Simulation summary

According to r2SCAN, substitutional B on the C site (site 1 of 3) in Si4C3Ge (Pmn21) (1 in 12) has a substitutional energy of 0.00 eV.
According to SG4, Al substituting for Cd (site 2 of 3) in CdZnTe2 (C2) (1 in 9) (remark: doubtful) has a substitutional energy of 0.95 eV.
According to optB88-vdW, substitutional Se on the As site in IrAsTe (P213) (1 in 8) (remark: doubtful: it includes the strain energy of another functional's geometry) has a substitutional energy of 0.68 eV.
At the r2SCAN+SOC level, substitutional Ta on the Mo site (next to 3 Mo, 1 Ti and 12 V) in TiV8Mo3 (P3m1) (1 in 9) shows a substitutional energy of -0.50 eV.
At the r2SCAN+SOC level, substitutional Cl on the C site in Ni3InC (R-3m) (1 in 7) (remark: doubtful: it includes the strain energy of another functional's geometry) shows a substitutional energy of 1.33 eV.
At the LDA level, Sn substituting for Si in Cu2HgSiSe4 (Pmn21) (1 in 4) (remark: doubtful: it includes the strain energy of another functional's geometry) shows a substitutional energy of 0.42 eV.
According to PET-MAD-S 1.6 (machine-learned potential), substitutional Zr on the Nb site (site 3 of 6) in Nb3S5 (P1) (1 in 12) has a substitutional energy of -0.95 eV.
At the r2SCAN+SOC level, substitutional W on the Mo site in TaMoSi2C4 (P3m1) (1 in 4) shows a substitutional energy of 0.04 eV.
According to optB88-vdW, substitutional Y on the Sc site in Mg7Sc (Fm-3m) (1 in 8) (remark: doubtful: it includes the strain energy of another functional's geometry) has a substitutional energy of -0.09 eV.
At the r2SCAN level, substitutional Al on the Ta site in TiAl3-type TaPd3 (1 in 9) shows a substitutional energy of -0.52 eV.
According to vdW-DF2, As substituting for P in Ag2CuPS4 (I-4) (1 in 4) has a substitutional energy of 0.63 eV.
At the HSE06 level, substitutional Au on the Ru site (next to 3 La and 6 Mg) in MgLaRu (P31m) (1 in 9) shows a substitutional energy of -2.09 eV.
According to HSE06, substitutional Cu on the Zr site in zirconium triselenide (ZrSe3) (P21/m) (1 in 8) (remark: doubtful: it includes the strain energy of another functional's geometry) has a substitutional energy of 6.34 eV.
According to r2SCAN+rVV10, Ni substituting for Cu in Pt7Cu2 (P-31m) (1 in 6) (remark: doubtful: it includes the strain energy of another functional's geometry) has a substitutional energy of 0.10 eV.
According to PBEsol, substitutional Cl on the O site (next to 1 Ca, 1 Te and 1 Zr) in CaZr2TeO8 (Cmmm) (1 in 16) has a substitutional energy of 2.48 eV.
At the HSE06 level, substitutional Si on the P site in GaB4P4Sb (I-4) (1 in 16) (remark: doubtful: it includes the strain energy of another functional's geometry) shows a substitutional energy of 2.00 eV.